Computed values

When N2H4* dissociation into NH2NH* + H* on the Ru(0001) surface at an acac coverage of 2.5 nm⁻² (1.59 nm² cell, acac: acetylacetonate) is calculated with RPBE//rev-vdW-DF2 (remark: the barrier may be too high, as the path starts above the reactants' lowest state), the forward activation barrier from the adsorbed reactant is 0.99 eV and the activation barrier for the back reaction starting from separately adsorbed products is 1.56 eV. When SiI3N(C(CH3)(NCH(CH3)2))(CH(CH3)2)* decomposition to SiI3* and iPr-amd* on NiSi(111) with Ni/Si termination (iPr-amd: N,N'-diisopropylacetamidinate) is calculated with rev-vdW-DF2 (remark: this method missed its lab check; a lower, chelated state may have been missed; only an estimate, as no saddle converged; the top lies below the separated reactants or products), the forward activation barrier from the adsorbed reactant is -0.04 eV. When the elementary step AlH3F* + * → AlH2F* + H* on RuAl(100) with Al termination is calculated with rev-vdW-DF2 (remark: this method missed its lab check), the forward activation barrier from the adsorbed reactant is 0.99 eV. We ran r²SCAN+rVV10//rev-vdW-DF2 on the reaction Rh(acac)(cod)* → Rh(cod)* + acac* on Rh(211) (acac: acetylacetonate, cod: 1,5-cyclooctadiene) (remark: the same calculation in rev-vdW-DF2 missed its lab check; DFT didn't follow the whole path; the slab's lower magnetic state isn't used) and found that its forward activation barrier from the adsorbed reactant is 0.34 eV and its E_TS relative to the gas-phase reactant is -3.28 eV. We ran r²SCAN+rVV10//rev-vdW-DF2 on the reaction CH3C(C)O* → CH3CC* + O* on Si-terminated MnP-type RhSi(011) (axes b < a < c) (remark: the same calculation in rev-vdW-DF2 missed its lab check) and found that its forward activation barrier from the adsorbed reactant is 1.67 eV. We ran r²SCAN+rVV10//rev-vdW-DF2 on the surface reaction Pt(CH3)2(a) → Pt(CH3)(a) + CH3(a) over Si-terminated PtSi(011) (axes b < a < c) (remark: the same calculation in rev-vdW-DF2 missed its lab check; a pose with a barely broken bond is lower; the barrier may be too low, as DFT didn't follow the whole path; an earlier saddle may be higher; the top lies below the separated reactants or products) and found that its forward activation barrier from the adsorbed reactant is -0.07 eV. We ran optB88-vdW//rev-vdW-DF2 on the reaction SiCl3CH3* → CH3* + SiCl3* on Si-terminated HfSi(210) (axes b < c < a) (remark: the same calculation in rev-vdW-DF2 missed its lab check; only an estimate, as no saddle converged) and found that its forward activation barrier from the adsorbed reactant is 0.88 eV and its E_TS relative to the gas-phase reactant is 0.08 eV. We ran RPBE//rev-vdW-DF2 on the reaction SiClOC(CH3)(CHC(CH3)(O))* → acac* + SiCl* on Si-terminated CoSi2(111) (acac: acetylacetonate) and found that its forward activation barrier from the adsorbed reactant is 1.01 eV. When MoI* → Mo* + I* on Mo(111) is calculated with optB88-vdW//rev-vdW-DF2 (remark: the same calculation in rev-vdW-DF2 missed its lab check), the forward activation barrier from the adsorbed reactant is 0.22 eV. We ran rev-vdW-DF2 on the reaction SiHCH2CHCH2* → SiCH2CHCH2* + H* on Co/Si-terminated CoSi(100) (remark: this method missed its lab check) and found that its forward activation barrier from the adsorbed reactant is 0.31 eV. When the reaction Al(C2H5)Cl* → AlCl* + C2H5* on Al/Rh-terminated RhAl(110) is calculated with r²SCAN+rVV10//rev-vdW-DF2 (remark: the same calculation in rev-vdW-DF2 missed its lab check), the forward activation barrier from the adsorbed reactant is 0.44 eV. We ran rev-vdW-DF2 on the reaction Ni(CH2CHCH2)(Cp)* → Ni(cyclo[CCHCHCHCH])(CH2CHCH2)* + H* on Al/Ni-terminated NiAl(110) precovered with 0.6 Ni(Cp) per nm² (A = 1.64 nm²) (remark: this method missed its lab check on clean surfaces' barriers; DFT didn't follow the whole path) and found that its forward activation barrier from the adsorbed reactant is 0.75 eV, its activation barrier for the back reaction starting from separately adsorbed products is 1.52 eV and its E_TS relative to the gas-phase reactant is 0.04 eV. When the reaction Ti(CH3CH(CH3)O)3(NH3)* → Ti(CH3CH(CH3)OH)(CH3CH(CH3)O)2(NH2)* on N/Ti-terminated TiN(100) is calculated with RPBE//rev-vdW-DF2, the forward activation barrier from the adsorbed reactant is 0.86 eV. We ran optB88-vdW//rev-vdW-DF2 on the reaction SiFN(CH3)2* → SiN(CH3)2* + F* on Ru/Si-terminated CsCl-type RuSi(110) (remark: the same calculation in rev-vdW-DF2 missed its lab check) and found that its forward activation barrier from the adsorbed reactant is 0.86 eV. When Ir(C2H4)2(ads) → Ir(C2H4)(ads) + C2H4(ads) on Ir(111) is calculated with optB88-vdW//rev-vdW-DF2 (remark: the same calculation in rev-vdW-DF2 missed its lab check), the forward activation barrier from the adsorbed reactant is 0.27 eV. When the decomposition of adsorbed CH2 to adsorbed CH and adsorbed H on the nitrogen-terminated (10-11) face of ε-TaN is calculated with RPBE//rev-vdW-DF2, the forward activation barrier from the adsorbed reactant is 0.38 eV. When CH* → C* + H* on Ni(111) is calculated with rev-vdW-DF2 (remark: this method missed its lab check), the forward activation barrier from the adsorbed reactant is 1.30 eV. When the reaction MoOBr4* → MoBr4* + O* on Si-terminated Mo3Si(110) is calculated with RPBE//rev-vdW-DF2, the forward activation barrier from the adsorbed reactant is 0.47 eV and the E_TS relative to the gas-phase reactant is -1.41 eV. We ran RPBE//rev-vdW-DF2 on the reaction SiH3SiH2* → SiH3* + SiH2* on Si/Ti-terminated C54-TiSi2(131) (axes a < b < c) (remark: an adsorbate has partly split) and found that its forward activation barrier from the adsorbed reactant is 0.08 eV. We ran RPBE//rev-vdW-DF2 on the reaction Si3H8* → SiH3SiH2* + SiH3* on Si-terminated tetragonal MoSi2(112) precovered with 16.9 Si per nm² (A = 1.24 nm²) (remark: the surface itself rearranges; the layer rearranges into a lower form than its reference; the layer has a lower arrangement that the search missed; counts from the reactant's rearranged layer; the reactant is unbound in this method, so this means little) and found that its forward activation barrier from the adsorbed reactant is 0.86 eV. When the elementary step SiH3OCH3* + * → SiH2OCH3* + H* on NbSi2(10-12) with Si termination is calculated with r²SCAN+rVV10//rev-vdW-DF2 (remark: the same calculation in rev-vdW-DF2 missed its lab check), the forward activation barrier from the adsorbed reactant is 0.02 eV and the E_TS relative to the gas-phase reactant is -1.25 eV. We ran rev-vdW-DF2 on OOH* → O2* + H* on Cu(111) (remark: this method missed its lab check) and found that its forward activation barrier from the adsorbed reactant is 1.25 eV. When the reaction CCCHCCF* → CCCHCC* + F* on Al-terminated θ-CuAl2(001) is calculated with optB88-vdW//rev-vdW-DF2 (remark: the same calculation in rev-vdW-DF2 missed its lab check), the forward activation barrier from the adsorbed reactant is 0.41 eV. We ran rev-vdW-DF2 on SiH2F2_ad → SiH2F_ad + F_ad on δ-Ni2Si (100) (Ni-terminated, axes b < a < c) (remark: this method missed its lab check; it probably has a faster way to split) and found that its forward activation barrier from the adsorbed reactant is 0.96 eV and its E_TS relative to the gas-phase reactant is -0.81 eV. When AlH2* dissociation to AlH* + H* on the IrAl(110) surface exposing both Al and Ir is calculated with r²SCAN+rVV10//rev-vdW-DF2 (remark: the same calculation in rev-vdW-DF2 missed its lab check; a bond is so stretched that an adsorbate may be little more than its pieces), the forward activation barrier from the adsorbed reactant is 0.18 eV. We ran RPBE//rev-vdW-DF2 on the elementary step AlI3* + * → AlI2* + I* on Al3Ta(110) with Al termination and found that its forward activation barrier from the adsorbed reactant is 0.24 eV and its E_TS relative to the gas-phase reactant is -1.33 eV. When CHCHCHCHCHCH* -> CHCHCHCHCHC* + H* on γ-TiAl(110) with Al termination is calculated with r²SCAN+rVV10//rev-vdW-DF2 (remark: the same calculation in rev-vdW-DF2 missed its lab check; the slab's lower magnetic state isn't used), the forward activation barrier from the adsorbed reactant is 0.57 eV.